[DFT (r2SCAN)] monoclinic Li4CoFeS4 (Pm, monoclinic): density = 2.58 g/cm³, energy above competing phases = 47 meV/atom, cohesive energy = 3.83 eV/atom
[DFT (r2SCAN)] orthorhombic Mn6CuGaN2 (Amm2, orthorhombic) (remark: the magnetic order is undecided): magnetic moment = 0.66 μB/atom
[DFT (r2SCAN)] BaZnPtTe3 (Pnma): magnetic moment = 0.00 μB/atom
[DFT (r2SCAN)] Cu2CrO5 (C2/c): density = 4.73 g/cm³, energy above competing phases = 31 meV/atom, cohesive energy = 4.42 eV/atom
[r2SCAN+U] BaYNiO4 (P21/c): density = 5.58 g/cm³, energy above competing phases = 143 meV/atom
[DFT (r2SCAN)] cubic Ru2CrGa (Fm-3m, cubic): density = 10.15 g/cm³, energy above competing phases = -23 meV/atom, cohesive energy = 4.94 eV/atom, states at Fermi level = 1.47 per eV per atom
[r2SCAN+rVV10] MgSnSe (Cmcm): magnetic moment = 0.00 μB/atom
[DFT-PBEsol] ZnGa2S4 (P-42m), (101) surface (remark: may be polar): surface energy = 0.73 J/m2